r2SCAN+rVV10 predicts that KTaO3 with the perovskite structure ((111) film at 0% biaxial strain, space group Pm-3m, pseudocubic axes a ≤ b ≤ c) (remark: not checked against measurements) has a lattice constant a of 3.982 Å, a lattice constant b of 3.982 Å, a lattice constant c of 3.982 Å, a volume per formula unit of 63.14 Å³ and a mean bond angle at the anions that join octahedra of 180.0 degrees.
BEEF-vdW on rev-vdW-DF2 geometries gives an ordered monolayer of the thiol C7H8S (R-SH → RS* + H*, R = benzyl, H* on a surface anion) on clean alpha-Al2O3 (0001) (molecules packed at 5.11 per nm², 2 to a cell) (remark: not checked against measurements) a reaction energy per molecule (from the uncoated surface and the gas, negative if favourable) of -1.41 eV.
LAK on r2SCAN geometries predicts that an O atom (bonded to 2 In and 1 Zn; 2.85 Å from the defect) at interstitial H (charge +1; as a hydroxyl; nearest metals Zn at 2.3 Å, In at 2.6 Å, In at 2.7 Å, In at 2.7 Å and In at 2.8 Å) in amorphous In-Zn oxide (In:Zn = 2:1) (remark: such values missed their lab check; a learned potential made the glass; the structure isn't a minimum in HSE06) has a quadrupole coupling C_Q of ¹⁷O of 4.24 MHz.
PBEsol ΔSCF on r2SCAN+rVV10 geometries predicts that a C atom (bonded to H and 2 C, and to N of the surface) of intact adsorbed Ru(EtCp)2 on bare β-Si3N4(0001) (coverage 0.67 per nm²) (remark: its lab check passed, but had no case like this; the surface is metastable, as it has a lower form; partly dissociated, with a bond stretched by over 18%) has a core-level C 1s binding energy (from the vacuum level of the adsorbate-free surface, calibrated to one measured line) of 291.32 eV.
RPBE ΔSCF on r2SCAN+rVV10 geometries predicts that an O atom (in C5MoO5; bonded to C; O-C 1.14 Å) of reacted Mo(CO)6 (split into C5MoO5 (on Pd) and CO (on Pd)) on Pd(111) (clean surface) (θ = 0.95 nm⁻²) (remark: its lab check passed, but had no case like this; other products may be lower; a charge-transfer final state, so the main line may lie higher) has a core-level O 1s binding energy (from the Fermi level, calibrated to one measured line) of 532.14 eV.
ωB97M-V/SMD//B3LYP-D4 gives aqueous-phase rupture of the Al–N linkage in Al(OH)2(H2O)-NHAl(OH)2(H2O), a cluster mimicking AlN, by HF2⁻ in the presence of NH4⁺ (pathway with the new ligand coordinating to the metal first, 3 additional explicit waters, preformed etchant complex at 1 mol/L) (remark: this method missed its lab check; includes the metal's uptake of water; the metal may hold too few waters; forms with a further bridge, which can be much lower, were left out) a Gibbs energy of the product complex relative to the separated reactants (25 °C) of -121.2 kJ/mol.
LAK on r2SCAN geometries gives a Zn atom (with a share of the trapped electrons; neighbours O at 1.92, 2.01 and 2.01 Å; nearest metal In at 2.52 Å; 1.91 Å from the defect) at an O vacancy with one H 3.5 Å away (charge -1; as H on metal; the missing O was bonded to 1 In and 3 Zn; the metals nearest to the vacant site are In at 1.6 Å, Zn at 1.9 Å, Zn at 2.6 Å, Zn at 2.6 Å and Zn at 3.0 Å) in amorphous indium-zinc oxide (1:5 In:Zn) (remark: such values missed their lab check; a learned potential made the glass; metals trap two of the electrons, and in HSE06 such forms are almost never as stable as charge +1; includes a lasting rearrangement of the glass; the sign means little, as η is near 1) a quadrupole coupling C_Q of ⁶⁷Zn of 13.4 MHz and a field-gradient asymmetry η of 0.91.
RPBE on r2SCAN geometries predicts that Ag impurity in Ta (P42/mnm) (remark: the same calculation in r2SCAN missed its lab check; this route is in doubt) has an equilibrium activation energy of diffusion as an interstitial, from its most stable site of 4.58 eV.
LAK on r2SCAN geometries predicts that InAlP2 in the P-4m2 structure with 3.12% substitution of Al by Be (3.4×10²⁰ cm⁻³) (non-SOC calculation, ordered alloy host at its undoped r2SCAN lattice constants, periodic neutral impurity array) (remark: the same calculation in HSE06 missed its lab check) has an optical effective mass of the holes of 0.638 m_e and a unscreened plasma energy of 0.857 eV.
HISS predicts that O interstitial in amorphous In-Ga-Zn-O (In:Ga:Zn = 2:1:2) (site whose relaxed q = 0 state is a peroxy group, bonds in Å: first O to Zn 1.95 and In 2.14, second O to In 2.17 and 2.34) (remark: a learned potential made the glass; not checked against measurements, and a related check on crystals missed; a single hole may be bound too weakly; one site in one model) has a transition level below conduction band (0/-1) of 0.54 eV.
rev-vdW-DF2//r2SCAN+rVV10 predicts that the reaction Zn(CF3COO)2* → Zn vacancy + Zn(CF3COO)2(g) at a top Zn atom (originally bonded to 5 F) on ZnF2(110) (1.65 nm² cell) (remark: not checked against measurements; a state may be metastable) has a desorption energy of the etch product of 3.21 eV.
RPBE//rev-vdW-DF2 gives the reaction Al(C2H5)(acac)* → Al(C2H5)* + acac* on Al/Cu-terminated θ-CuAl2(101) (acac: acetylacetonate) (remark: this method puts whole depositions too far uphill) a reaction energy (each species adsorbed separately) of 0.20 eV.
HISS predicts that an O vacancy with added H near the interface of amorphous HfO2 on amorphous SiO2 (1.5 Å into the amorphous SiO2 from interface 1) (remark: one site in one model; the defect moves or rebonds away from this site; includes a wider rearrangement of the stack; not checked against measurements) has a binding energy (positive if bound) relative to a free H atom (Fermi level at the CBM of amorphous HfO2) of 4.53 eV.
rev-vdW-DF2 gives the band of the O-H stretch of hydrogen-bonded OH bonded to two Hf (one mode per cell) at the reacting site before the step O-H* + O-Hf(OH)3* → (O)2Hf(OH)2* + H2O (earlier: HfCl4 binds at O-H and loses Cl as HCl, then H2O replaces the grafted group's Cl with OH, releasing HCl (three times)) on hydroxylated monoclinic HfO2(-111) slab carrying 2.3 bridging and 2.3 terminal OH groups per square nanometer (supercell cross-section 1.3 nm²) a mean length of the stretching bonds of 1.016 Å.
RPBE predicts that a Si dangling bond (Si₂Ge back-bonds) near the interface of HfO2/SiO2 with Si0.75Ge0.25(001) strained to the Si lattice (0.4 Å into the Si0.75Ge0.25 from interface 1, the upper (001) face of Si0.75Ge0.25 against SiO2, total charge 0, reaction: Si• + H2 → Si-H + H) (remark: one path at one site in one model; the same calculation in HSE06 missed its lab check) has a reaction energy from separated reactants to separated products of 1.26 eV.
rev-vdW-DF2 gives an ordered monolayer of C6H6O (R-OH → RO* + ½ H2, R = phenyl) on clean TiN(100) surface (molecules packed at 3.2 per nm², 2 to a cell) (remark: not checked against measurements; a ring has leant over, and binds through its carbons) a reaction energy per molecule (from the uncoated surface and the gas, negative if favourable) of -1.80 eV and a reaction energy per area (from the uncoated surface and the gas, negative if favourable) of -5.8 eV/nm².
ωB97M-V/SMD//B3LYP-D4 predicts that the first intermediate in the aqueous cleavage of the Si-O bond of Si(OSiH3)3-OSiH3 (a cluster model of SiO2) by two HF (3 further explicit waters, etchant at 1 mol/L, its parts already together, associative path; at this point: adduct) has a Si-O Wiberg bond order (bond to the leaving group) of 0.68, an intrinsic atomic orbital charge on the central Si of 1.88 e, an intrinsic atomic orbital charge on the leaving O of -1.00 e and a Si-F Wiberg bond order (new bond) of 0.46.
DD-r2SCAN predicts that B on Si's site next to interstitial Si in diamond cubic Si (Fd-3m) (net spin 1 μB at charge 0 and 0 μB at charge -1) (remark: one charge is never the lowest (negative U); such values missed their lab check) has a vertical emission energy if radiative (electron capture at charge 0) of 0.12 eV, a vertical photoionization energy (electron release from charge -1) of 0.59 eV, a vertical emission energy if radiative (hole capture at charge -1) of 0.56 eV and a vertical photoionization energy (hole release from charge 0) of 1.03 eV.
DD-PBE0 on r2SCAN geometries predicts that an extra Ag atom in PSG with P:Si = 1:8 (total charge -1, E_F halfway between the band edges, sample mean over cells with the metal at each cell's lowest-energy site) (remark: not checked against measurements; the glass is a bond-switching model) has a solution energy (against a free Ag atom) of 1.95 eV.
DFT-HSE06 gives a pair made of a N monovacancy and a Ge dopant on an Al site in wurtzite AlN (charge -1, spin 1/2, about Cs symmetry, nucleus: Al with 3 N at 1.92 to 1.96 Å, 2.77 Å from the atom with the most spin, mean of 2 alike) (remark: this charge is never the stable one) a quadrupole coupling eQVzz/h of ²⁷Al of 5.75 MHz, a field-gradient asymmetry η of 0.59, a net spin on the atom (in its Voronoi cell) of 0.177 electrons, a net s spin on the atom (in its PAW sphere) of 0.034 electrons, a net p spin on the atom (in its PAW sphere) of 0.040 electrons and a net d spin on the atom (in its PAW sphere) of 0.005 electrons.
ωB97M-V/C-PCM//B3LYP-D4 gives the Nb–N hydrolysis step in wet etching of surface-oxidized niobium nitride by aqueous acid (H3O⁺ on the NbO(OH)2-NHNbO(OH)2 cluster) (3 extra explicit H2O, [etchant] = 1 M, hydrolysis pathway) (remark: this method missed its lab check; the metal has fewer neighbors than in many solids, so may react far more easily than its film; the metal may hold too few waters; ωB97M-V's barriers on metals are below measured ones; forms with a further bridge, which can be much lower, were left out) a Gibbs energy barrier at 25 °C (largest rise from the reactants or any minimum reached first) of 22.6 kJ/mol and a log10 of the Eyring rate per bond in s⁻¹ (25 °C, 1 mol/L of etchant) of 8.8.
rev-vdW-DF2 gives an ordered monolayer of the carboxylic acid C8H8O2 (R-COOH → RCOO* + ½ H2, R = benzyl) on unmodified tungsten (110) (molecules packed at 4.04 per nm², 2 to a cell) (remark: this kind of calculation missed its lab check) a monolayer thickness (from the uncoated surface's top atom to the molecules', not counting H) of 6.8 Å.
DFT-r2SCAN gives Hf at the Σ13 (431)[-111] symmetric tilt grain boundary in bcc Mo (substituting on the most compressed Mo site, one solute atom per 1.01 nm²) (remark: this method missed its lab check) a segregation energy from a substitutional site in bulk Mo (negative if bound) of 0.63 eV.
rev-vdW-DF2 predicts that the band of the O-H stretch of OH bonded to Si (one mode per cell) at the reacting site before the step O-MoOCl3* + H → O-MoOCl2* + HCl (earlier: MoOCl4 binds at O-H and loses Cl as HCl) on OH-terminated α-cristobalite SiO2(101) with 4.9 single Si-OH groups per nm² (supercell cross-section 1.6 nm²) (remark: not checked against measurements) has an infrared intensity (per cell, field normal to the surface) of 9.2 km/mol.
DFT-r2SCAN gives an O atom (bonded to 2 In, 1 Ga and 1 Zn; 2.55 Å from the defect) at an O vacancy with one H 2.9 Å away (charge -1; as H on metal; the missing O was bonded to 2 In, 1 Ga and 1 Zn; the metals nearest to the vacant site are Ga at 1.4 Å, In at 2.0 Å, In at 2.2 Å, Zn at 2.4 Å and Ga at 3.2 Å) in a-InGaZnO (In:Ga:Zn = 3:1:1) (remark: not checked against measurements; a learned potential made the glass; the structure isn't a minimum in HSE06; it may ionize in a larger cell; metals trap two of the electrons, and in HSE06 such forms are almost never as stable as charge +1; without the cell's charged background, about 0.2 eV higher per unit of positive charge; with the core hole its sign may differ) an initial-state O 1s binding-energy shift (relative to its element's mean in the defect-free film) of 0.30 eV and an initial-state O 1s binding-energy shift (relative to the same atom without the defect) of 0.01 eV.
HSE06 on r2SCAN geometries gives an H atom (of a hydroxyl; nearest O at 0.991 and 1.80 Å; its O has Zn at 1.96 Å (which has 4 O), Ga at 2.15 Å (5 O), In at 2.31 Å (5 O)) at interstitial H (charge -1; as a hydroxyl; nearest metals Ga at 2.4 Å, In at 2.5 Å, Ga at 2.5 Å, Zn at 2.6 Å and Zn at 2.6 Å) in a-InGaZnO (In:Ga:Zn = 5:1:6) (remark: such values missed their lab check, which had only other elements; a learned potential made the glass; it may ionize in a larger cell; metals trap two of the electrons, and in HSE06 such forms are almost never as stable as charge +1; includes a lasting rearrangement of the glass) a quadrupole coupling C_Q of ²H of 0.220 MHz and a field-gradient asymmetry η of 0.04.
r2SCAN-D4/SMD//B3LYP-D4 predicts that the aqueous cleavage of the Si-O bond of Si(OH)F2-OSi(OH)3 (a cluster model of SiO2) by HF with HCl (3 further explicit waters, etchant at 1 mol/L, its parts already together, associative path) (remark: this method missed its lab check; the change with temperature is unreliable) has a log10 of the Eyring rate per bond in s⁻¹ (80 °C, 1 mol/L of preassociated etchant) of 6.4.
r2SCAN+rVV10 gives the reaction Si-H + HCl → Si-Cl + H2 of one molecule with one Si-H bond in hydrogenated amorphous silicon (a-Si:H) containing 10% hydrogen (H12Si108 supercell) (at one 1.5 Å bond picked as typical, with the attacked Si bonded to H at 1.50, Si at 2.33, Si at 2.35 and Si at 2.48 Å, and the leaving H to 1 Si, in the product) (remark: a learned potential made the glass) a Bader charge of the attacked Si of 0.46 e and a Bader charge of the molecule's Cl of -0.76 e.
HISS gives As on Ga's site with added H near the interface of Al2O3 on cation-terminated In0.5Ga0.5As(001) (3.1 Å deep in In0.5Ga0.5As, from interface 1 at its cation-terminated top (001) face bordering Al2O3) (remark: one site in one model; shallow levels aren't counted; the passivant doesn't stay bonded at the defect) a stable charge across the gap of In0.5Ga0.5As of 1 e.
RPBE on r2SCAN geometries predicts that interstitial Zn in Ti2N (P42/mnm) (remark: not checked against measurements) has a solution energy (against bulk Zn) of 3.92 eV.
DFT-r2SCAN gives an O vacancy with 2 N in place of 2 O beside it near the interface of orthorhombic Hf0.5Zr0.5O2(100) on amorphous SiO2 (located 0.3 Å inside the orthorhombic Hf0.5Zr0.5O2 layer from interface 1) (remark: one site in one model; a metastable level in HSE06; the defect moves or rebonds away from this site; a nearby site is lower; a lower state of another sort isn't counted; includes a wider rearrangement of the stack; the same calculation in HSE06 missed its lab check) a transition level above valence band of orthorhombic Hf0.5Zr0.5O2 (+5/+4) of 1.66 eV.
DFT-HSE06 predicts that an O vacancy with added H near the interface of amorphous HfO2 on amorphous InGaZnO4 (2.0 Å into the amorphous InGaZnO4 from interface 2) (remark: one site in one model; the passivant doesn't stay bonded at the defect; its depth differs with its charge; this method missed its lab check) has an isotropic In-115 hyperfine coupling of the atom with the most spin (charge state +2) of 5020.3 MHz.